| formula | symmetry | method | result |
|---|---|---|---|
| ordered ZnTe0.5Se0.5 | R3m | r2SCAN+rVV10 | frequency of the lowest-lying optic mode at the zone centre 47 cm-1; highest vibrational frequency 238 cm-1 |
| Hg2Zn3(CN)4Cl2 | C222 | r2SCAN+rVV10 | frequency of the lowest-lying optic mode at the zone centre -13 cm-1; highest zone-centre phonon wavenumber with the longitudinal-optical (LO) correction 2264 cm-1 |
| LiSiBO4 | I-4 | r2SCAN+rVV10 | frequency of the lowest-lying optic mode at the zone centre 275 cm-1; highest zone-centre phonon wavenumber with the longitudinal-optical (LO) correction 1186 cm-1 |
| Li3Sn2Cl7 | P1 | r2SCAN+rVV10 | frequency of the lowest-lying optic mode at the zone centre 25 cm-1; highest zone-centre phonon wavenumber with the longitudinal-optical (LO) correction 413 cm-1; average frequency of the IR-active modes 51 cm-1 |
| Hf3N4 | R-3m | r2SCAN+rVV10 | frequency of the lowest-lying optic mode at the zone centre 62 cm-1; highest zone-centre phonon wavenumber with the longitudinal-optical (LO) correction 790 cm-1; average frequency of the IR-active modes 143 cm-1 |
| Cs2TeS2 | Cmc21 | r2SCAN+rVV10 | frequency of the lowest-lying optic mode at the zone centre 34 cm-1; highest zone-centre phonon wavenumber with the longitudinal-optical (LO) correction 346 cm-1; average frequency of the IR-active modes 73 cm-1 |
| Tl4Ta2Se11 | P-1 | r2SCAN+rVV10 | frequency of the lowest-lying optic mode at the zone centre 20 cm-1; highest zone-centre phonon wavenumber with the longitudinal-optical (LO) correction 288 cm-1 |
| Li2AuAlP2 | Ibam | r2SCAN+rVV10 | frequency of the lowest-lying optic mode at the zone centre -23 cm-1; highest zone-centre phonon wavenumber with the longitudinal-optical (LO) correction 454 cm-1 |
| CsAlGeS4 | I-4 | r2SCAN+rVV10 | frequency of the lowest-lying optic mode at the zone centre 7 cm-1; highest zone-centre phonon wavenumber with the longitudinal-optical (LO) correction 517 cm-1; average frequency of the IR-active modes 7 cm-1 |
| PbSb2Te4 | P-3m1 | r2SCAN+rVV10 | frequency of the lowest-lying optic mode at the zone centre 30 cm-1; highest zone-centre phonon wavenumber with the longitudinal-optical (LO) correction 170 cm-1; average frequency of the IR-active modes 61 cm-1 |
| Rb2GeI2Br2 | Fmm2 | r2SCAN+rVV10 | frequency of the lowest-lying optic mode at the zone centre 34 cm-1; highest zone-centre phonon wavenumber with the longitudinal-optical (LO) correction 176 cm-1; average frequency of the IR-active modes 66 cm-1 |
| CsAl2S3Br | C2 | r2SCAN+rVV10 | frequency of the lowest-lying optic mode at the zone centre -13 cm-1; highest zone-centre phonon wavenumber with the longitudinal-optical (LO) correction 557 cm-1 |
| CaIn2Te4 | I422 | r2SCAN+rVV10 | frequency of the lowest-lying optic mode at the zone centre 37 cm-1; highest zone-centre phonon wavenumber with the longitudinal-optical (LO) correction 199 cm-1 |
| NaAlSe2 | I-42d | r2SCAN+rVV10 | frequency of the lowest-lying optic mode at the zone centre 62 cm-1; highest zone-centre phonon wavenumber with the longitudinal-optical (LO) correction 421 cm-1; average frequency of the IR-active modes 139 cm-1 |
| LiClO2 | P4_2/ncm | r2SCAN+rVV10 | frequency of the lowest-lying optic mode at the zone centre 67 cm-1; highest zone-centre phonon wavenumber with the longitudinal-optical (LO) correction 862 cm-1 |
| SbSeI | Pnma | r2SCAN+rVV10 | frequency of the lowest-lying optic mode at the zone centre 25 cm-1; highest zone-centre phonon wavenumber with the longitudinal-optical (LO) correction 223 cm-1; average frequency of the IR-active modes 42 cm-1 |
| BaAl2TeBr6 | P1 | r2SCAN+rVV10 | frequency of the lowest-lying optic mode at the zone centre 33 cm-1; highest zone-centre phonon wavenumber with the longitudinal-optical (LO) correction 426 cm-1 |
| IrSi3P3 | Cm | r2SCAN+rVV10 | frequency of the lowest-lying optic mode at the zone centre 197 cm-1; highest zone-centre phonon wavenumber with the longitudinal-optical (LO) correction 564 cm-1 |
| ScZr2O5Br | P2_1/c | r2SCAN+D4 | frequency of the lowest-lying optic mode at the zone centre 40 cm-1; highest zone-centre phonon wavenumber with the longitudinal-optical (LO) correction 819 cm-1; smallest principal static dielectric constant 9.41 |
| NaSi2P3 | Cmc2_1 | r2SCAN+rVV10 | frequency of the lowest-lying optic mode at the zone centre 81 cm-1; highest zone-centre phonon wavenumber with the longitudinal-optical (LO) correction 548 cm-1 |
| CsCaLuF6 | F-43m | r2SCAN+rVV10 | frequency of the lowest-lying optic mode at the zone centre 82 cm-1; highest zone-centre phonon wavenumber with the longitudinal-optical (LO) correction 531 cm-1 |
| PbZrF6 | P2/c | r2SCAN+rVV10 | frequency of the lowest-lying optic mode at the zone centre 35 cm-1; highest zone-centre phonon wavenumber with the longitudinal-optical (LO) correction 602 cm-1; smallest principal static dielectric constant 13.17 |
| NaTaO3 | R3c | r2SCAN+rVV10 | frequency of the lowest-lying optic mode at the zone centre 76 cm-1; highest zone-centre phonon wavenumber with the longitudinal-optical (LO) correction 959 cm-1 |
| LiCaLaN2 | P3m1 | r2SCAN+rVV10 | frequency of the lowest-lying optic mode at the zone centre 99 cm-1; highest zone-centre phonon wavenumber with the longitudinal-optical (LO) correction 562 cm-1; average frequency of the IR-active modes 136 cm-1 |